{"compound": "TiMo2AlC2", "space_group": "P63/mmc", "method": "r²SCAN", "ħω_p [eV]": 3.3, "Fermi-surface rms of the electron group velocity [×10⁶ m/s]": 0.32, "logarithmic average phonon frequency ω_log [meV]": 25, "root-mean-square phonon energy ħω_2 weighted by electron–phonon coupling [meV]": 35, "product λ⟨ω²⟩ of electron-phonon coupling strength and mean-square phonon energy [meV²]": 710, "λ-weighted median phonon energy [meV]": 23}
{"compound": "ScAg2Al", "space_group": "Fm-3m", "method": "r²SCAN", "ħω_p [eV]": 4.9, "Fermi-surface rms of the electron group velocity [×10⁶ m/s]": 0.64, "logarithmic average phonon frequency ω_log [meV]": 12, "root-mean-square phonon energy ħω_2 weighted by electron–phonon coupling [meV]": 17, "product λ⟨ω²⟩ of electron-phonon coupling strength and mean-square phonon energy [meV²]": 98, "λ-weighted median phonon energy [meV]": 9.4}
{"compound": "MnP-type zirconium monotelluride", "method": "r²SCAN", "a-axis plasma energy [eV]": 2.1, "plasma frequency along the b axis [eV]": 2.2, "plasma frequency ω_p along c [eV]": 1.6}
{"compound": "BaPdSi3", "space_group": "I4mm, tetragonal", "method": "r²SCAN", "a-axis plasma energy [eV]": 5.6, "plasma frequency ω_p along c [eV]": 3.6}
{"compound": "ScB4", "space_group": "P4/mbm, tetragonal", "method": "r²SCAN", "ħω_p [eV]": 3.3, "Fermi-surface rms of the electron group velocity [×10⁶ m/s]": 0.58, "DOS at E_F summed over both spin channels [per eV per atom]": 0.12, "electron-phonon interaction constant λ_el-ph": 0.35, "electron–phonon transport coupling constant λ_tr": 0.37, "phonon energy ħω where cumulative λ_tr(ω) reaches λ_tr/2 [meV]": 20}
{"compound": "TaGa2Al", "space_group": "I-4m2, tetragonal", "method": "PBEsol + SOC", "a-axis plasma energy [eV]": 2.1, "plasma frequency ω_p along c [eV]": 1.5}
{"compound": "Ba5Al5Sn", "space_group": "P-6m2", "method": "PBEsol + SOC", "ħω_p [eV]": 2.3, "Fermi-surface rms of the electron group velocity [×10⁶ m/s]": 0.43, "DOS at E_F summed over both spin channels [per eV per atom]": 0.34, "electron-phonon interaction constant λ_el-ph": 0.35, "electron–phonon transport coupling constant λ_tr": 0.36, "phonon energy ħω where cumulative λ_tr(ω) reaches λ_tr/2 [meV]": 10}
{"compound": "Sc2Rh5ZnB2", "space_group": "P4/mbm, tetragonal", "method": "r²SCAN", "a-axis plasma energy [eV]": 2.8, "plasma frequency ω_p along c [eV]": 3.9}
{"compound": "Cr2TiS4", "space_group": "C2/m, monoclinic", "method": "GGA-PBEsol", "majority-spin plasma energy [eV]": 1.7, "majority-spin density of states at the Fermi level [per eV per atom]": 0.27, "electron-phonon coupling strength in the majority-spin channel": 0.39, "majority-spin transport electron-phonon coupling constant": 0.42, "spin-resolved plasma frequency (minority channel) [eV]": 1.4, "Fermi-level DOS of minority-spin electrons [per eV per atom]": 0.17}
{"compound": "VW2Mo", "space_group": "F-43m, cubic", "method": "PBEsol + SOC", "ħω_p [eV]": 6.9, "Fermi-surface rms of the electron group velocity [×10⁶ m/s]": 0.78, "DOS at E_F summed over both spin channels [per eV per atom]": 0.45, "electron-phonon interaction constant λ_el-ph": 0.21, "electron–phonon transport coupling constant λ_tr": 0.21, "phonon energy ħω where cumulative λ_tr(ω) reaches λ_tr/2 [meV]": 27}
{"compound": "CaAg4Zn2", "space_group": "I4/mmm, tetragonal", "method": "r²SCAN", "a-axis plasma energy [eV]": 5.9, "plasma frequency ω_p along c [eV]": 6.4}
{"compound": "YAl2Si2", "space_group": "P-3m1, trigonal", "method": "r²SCAN", "ħω_p [eV]": 4.7, "Fermi-surface rms of the electron group velocity [×10⁶ m/s]": 0.75, "logarithmic average phonon frequency ω_log [meV]": 21, "root-mean-square phonon energy ħω_2 weighted by electron–phonon coupling [meV]": 28, "product λ⟨ω²⟩ of electron-phonon coupling strength and mean-square phonon energy [meV²]": 220, "λ-weighted median phonon energy [meV]": 21}
{"compound": "CaNi2Ge2", "space_group": "I4/mmm, tetragonal", "method": "r²SCAN", "a-axis plasma energy [eV]": 5.4, "plasma frequency ω_p along c [eV]": 5.3}
{"compound": "LaPd", "space_group": "Cmcm, orthorhombic", "method": "r²SCAN", "ħω_p [eV]": 4.8, "Fermi-surface rms of the electron group velocity [×10⁶ m/s]": 0.57, "DOS at E_F summed over both spin channels [per eV per atom]": 0.69, "electron-phonon interaction constant λ_el-ph": 0.46, "electron–phonon transport coupling constant λ_tr": 0.46, "phonon energy ħω where cumulative λ_tr(ω) reaches λ_tr/2 [meV]": 8.3}
{"compound": "ScRh3B", "space_group": "Pm-3m", "method": "r²SCAN", "ħω_p [eV]": 3.7, "Fermi-surface rms of the electron group velocity [×10⁶ m/s]": 0.33, "DOS at E_F summed over both spin channels [per eV per atom]": 0.68, "electron-phonon interaction constant λ_el-ph": 0.32, "electron–phonon transport coupling constant λ_tr": 0.34, "phonon energy ħω where cumulative λ_tr(ω) reaches λ_tr/2 [meV]": 16}
{"compound": "HoCuGe", "space_group": "P63mc, hexagonal", "method": "r²SCAN", "ħω_p [eV]": 2.1, "Fermi-surface rms of the electron group velocity [×10⁶ m/s]": 0.48, "DOS at E_F summed over both spin channels [per eV per atom]": 0.13, "electron-phonon interaction constant λ_el-ph": 0.12, "electron–phonon transport coupling constant λ_tr": 0.13, "phonon energy ħω where cumulative λ_tr(ω) reaches λ_tr/2 [meV]": 15}
{"compound": "NiPdSi", "space_group": "P-62m, hexagonal", "method": "r²SCAN", "ħω_p [eV]": 3.8, "Fermi-surface rms of the electron group velocity [×10⁶ m/s]": 0.54, "logarithmic average phonon frequency ω_log [meV]": 16, "root-mean-square phonon energy ħω_2 weighted by electron–phonon coupling [meV]": 23, "product λ⟨ω²⟩ of electron-phonon coupling strength and mean-square phonon energy [meV²]": 130, "λ-weighted median phonon energy [meV]": 14}
{"compound": "Pd6AlSe2", "space_group": "I4mm, tetragonal", "method": "r²SCAN", "ħω_p [eV]": 2.9, "Fermi-surface rms of the electron group velocity [×10⁶ m/s]": 0.36, "DOS at E_F summed over both spin channels [per eV per atom]": 0.42, "electron-phonon interaction constant λ_el-ph": 0.51, "electron–phonon transport coupling constant λ_tr": 0.57, "phonon energy ħω where cumulative λ_tr(ω) reaches λ_tr/2 [meV]": 8.0}
{"compound": "IrGe", "space_group": "Pnma, orthorhombic", "method": "r²SCAN", "a-axis plasma energy [eV]": 3.7, "plasma frequency along the b axis [eV]": 6.4, "plasma frequency ω_p along c [eV]": 4.9}
{"compound": "Sc2MgIr4In", "space_group": "P4/mmm, tetragonal", "method": "PBEsol + SOC", "ħω_p [eV]": 4.5, "Fermi-surface rms of the electron group velocity [×10⁶ m/s]": 0.63, "logarithmic average phonon frequency ω_log [meV]": 15, "root-mean-square phonon energy ħω_2 weighted by electron–phonon coupling [meV]": 20, "product λ⟨ω²⟩ of electron-phonon coupling strength and mean-square phonon energy [meV²]": 56, "λ-weighted median phonon energy [meV]": 14}
{"compound": "RhHf2N2", "space_group": "I4/mmm, tetragonal", "method": "r²SCAN", "ħω_p [eV]": 5.3, "Fermi-surface rms of the electron group velocity [×10⁶ m/s]": 0.71, "logarithmic average phonon frequency ω_log [meV]": 19, "root-mean-square phonon energy ħω_2 weighted by electron–phonon coupling [meV]": 30, "product λ⟨ω²⟩ of electron-phonon coupling strength and mean-square phonon energy [meV²]": 310, "λ-weighted median phonon energy [meV]": 15}
{"compound": "LaNiP", "space_group": "P63/mmc, hexagonal", "method": "r²SCAN", "a-axis plasma energy [eV]": 2.7, "plasma frequency ω_p along c [eV]": 1.3}
{"compound": "TbCd3", "space_group": "P63/mmc, hexagonal", "method": "r²SCAN", "a-axis plasma energy [eV]": 4.2, "plasma frequency ω_p along c [eV]": 4.6}
{"compound": "CaLa4Te5", "space_group": "I4/mmm, tetragonal", "method": "PBEsol + SOC", "ħω_p [eV]": 4.0, "Fermi-surface rms of the electron group velocity [×10⁶ m/s]": 0.56, "logarithmic average phonon frequency ω_log [meV]": 9.4, "root-mean-square phonon energy ħω_2 weighted by electron–phonon coupling [meV]": 11, "product λ⟨ω²⟩ of electron-phonon coupling strength and mean-square phonon energy [meV²]": 47, "λ-weighted median phonon energy [meV]": 9.7}
{"compound": "TiTaN", "space_group": "P3m1, trigonal", "method": "PBEsol + SOC", "ħω_p [eV]": 3.0, "Fermi-surface rms of the electron group velocity [×10⁶ m/s]": 0.41, "DOS at E_F summed over both spin channels [per eV per atom]": 0.26, "electron-phonon interaction constant λ_el-ph": 0.20, "electron–phonon transport coupling constant λ_tr": 0.21, "phonon energy ħω where cumulative λ_tr(ω) reaches λ_tr/2 [meV]": 28}
{"compound": "CaPd4Si2", "space_group": "P42/mnm, tetragonal", "method": "r²SCAN", "ħω_p [eV]": 4.6, "Fermi-surface rms of the electron group velocity [×10⁶ m/s]": 0.50, "DOS at E_F summed over both spin channels [per eV per atom]": 0.52, "electron-phonon interaction constant λ_el-ph": 0.39, "electron–phonon transport coupling constant λ_tr": 0.42, "phonon energy ħω where cumulative λ_tr(ω) reaches λ_tr/2 [meV]": 16}
{"compound": "SmPdTl", "space_group": "P-62m, hexagonal", "method": "r²SCAN", "ħω_p [eV]": 3.4, "Fermi-surface rms of the electron group velocity [×10⁶ m/s]": 0.41, "DOS at E_F summed over both spin channels [per eV per atom]": 0.62, "electron-phonon interaction constant λ_el-ph": 0.50, "electron–phonon transport coupling constant λ_tr": 0.51, "phonon energy ħω where cumulative λ_tr(ω) reaches λ_tr/2 [meV]": 9.3}
{"compound": "CaPdAl", "space_group": "Pbcm, orthorhombic", "method": "r²SCAN", "ħω_p [eV]": 3.8, "Fermi-surface rms of the electron group velocity [×10⁶ m/s]": 0.58, "DOS at E_F summed over both spin channels [per eV per atom]": 0.34, "electron-phonon interaction constant λ_el-ph": 0.24, "electron–phonon transport coupling constant λ_tr": 0.24, "phonon energy ħω where cumulative λ_tr(ω) reaches λ_tr/2 [meV]": 16}
{"compound": "VB3", "space_group": "C2/m, monoclinic", "method": "r²SCAN", "ħω_p [eV]": 3.1, "Fermi-surface rms of the electron group velocity [×10⁶ m/s]": 0.38, "logarithmic average phonon frequency ω_log [meV]": 54, "root-mean-square phonon energy ħω_2 weighted by electron–phonon coupling [meV]": 64, "product λ⟨ω²⟩ of electron-phonon coupling strength and mean-square phonon energy [meV²]": 880, "λ-weighted median phonon energy [meV]": 54}
{"compound": "HfTe4", "space_group": "P4/mcc, tetragonal", "method": "PBEsol + SOC", "ħω_p [eV]": 2.3, "Fermi-surface rms of the electron group velocity [×10⁶ m/s]": 0.46, "DOS at E_F summed over both spin channels [per eV per atom]": 0.28, "electron-phonon interaction constant λ_el-ph": 0.26, "electron–phonon transport coupling constant λ_tr": 0.29, "phonon energy ħω where cumulative λ_tr(ω) reaches λ_tr/2 [meV]": 12}
{"compound": "MgPdPt4Sb", "space_group": "P4/mmm, tetragonal", "method": "r²SCAN", "ħω_p [eV]": 4.8, "Fermi-surface rms of the electron group velocity [×10⁶ m/s]": 0.69, "DOS at E_F summed over both spin channels [per eV per atom]": 0.32, "electron-phonon interaction constant λ_el-ph": 0.20, "electron–phonon transport coupling constant λ_tr": 0.21, "phonon energy ħω where cumulative λ_tr(ω) reaches λ_tr/2 [meV]": 11}
{"compound": "Zr3C2N", "space_group": "P-3m1, trigonal", "method": "r²SCAN", "ħω_p [eV]": 5.2, "Fermi-surface rms of the electron group velocity [×10⁶ m/s]": 0.88, "DOS at E_F summed over both spin channels [per eV per atom]": 0.17, "electron-phonon interaction constant λ_el-ph": 0.31, "electron–phonon transport coupling constant λ_tr": 0.37, "phonon energy ħω where cumulative λ_tr(ω) reaches λ_tr/2 [meV]": 50}